Compound	Space group	Case	Theory	Remark	Result
NaKSi2O5	P-1	-	r2SCAN+rVV10	-	mean surface energy of the equilibrium shape 0.44 J/m²; share of the equilibrium shape on its main form of face 40 %; flatness of the equilibrium shape 1.11; elongation of the equilibrium shape 2.6; sphericity of the equilibrium shape 0.76; formation energy of a 5 nm particle -2.663 eV per atom
CdYAsSe	P3m1	-	r2SCAN+rVV10	-	theoretical least direct gap 1.83 eV
HfMgAc2Te6	P2_1/c	-	r2SCAN+rVV10	-	density 7.48 g/cm³; energy above competing phases 25 meV/atom; cohesive energy 4.56 eV/atom
Ti16Zn15GeO48	R3	-	DFT (r2SCAN)	-	theoretical band gap with spin-orbit coupling 1.60 eV
Ga5CoTi(113) surface	P4/mmm	non-spin-polarized	DFT (r2SCAN)	-	work function 4.40 eV
NbCeO4	I4_1/a	-	r2SCAN+U	the magnetic order is undecided	net magnetic moment 0.17 μB/atom
AlCa3P3(102) surface	Pnma	-	DFT (r2SCAN)	perhaps lowered by a distortion	surface energy 0.81 J/m2
Co3MnTa2(0001) surface	R-3m	-	DFT (r2SCAN)	-	surface energy 2.64 J/m2
CuV2O5	Pmmn	-	DFT (r2SCAN)	-	density 3.76 g/cm³; energy above competing phases 22 meV/atom; cohesive energy 5.60 eV/atom
Ti2TaO3	P4/mmm	-	DFT (r2SCAN)	-	volume 11.6 Å³/atom
BaV2WO6	P-62m	-	DFT (r2SCAN)	-	formation energy -2.66 eV/atom
IrV7(213) surface	I4/mmm	-	DFT (r2SCAN)	-	surface energy 3.21 J/m2